According to a mean-field microkinetic model on r2SCAN+rVV10//rev-vdW-DF2 (worse than guessing on published processes), thermal ALD of Ir on Ir(100) from Ir(acac)3, then H2O (doses: 10 Pa for 2 s then 100 Pa for 10 s, with 5 s purges, acac: acetylacetonate) (remark: this model missed its lab check; the model has no sink for the precursor's carbon, so any that stays limits growth; saturation is unsure, as dense layers rebuild the surface; self-limited growth) has a net areal density of Ir atoms added per cycle at 200 °C of 0.79 atoms/nm², a net areal density of Ir atoms added per cycle at 300 °C of 0.74 atoms/nm² and a net areal density of Ir atoms added per cycle at 400 °C of 0.73 atoms/nm².

At the level of a mean-field microkinetic model on r2SCAN+rVV10//rev-vdW-DF2 (worse than guessing on published processes), a thermal ALD recipe for IrSi (pulse order: IrH(PF3)4, SiH3N(CH3)2) on IrSi(011) with Si surface termination (b < a < c cell) (doses: 10 Pa for 2 s then 100 Pa for 10 s, with 5 s purges) (remark: this model missed its lab check; growth from the precursor alone may be false; saturation is unsure, as dense layers rebuild the surface; no growth of IrSi, with solid C favoured; that may be false, as this functional puts deposition too far uphill) shows a net areal density of Ir atoms added per cycle at 200 °C of 0.00 atoms/nm² and a net areal density of Si atoms added per cycle at 200 °C of 0.00 atoms/nm².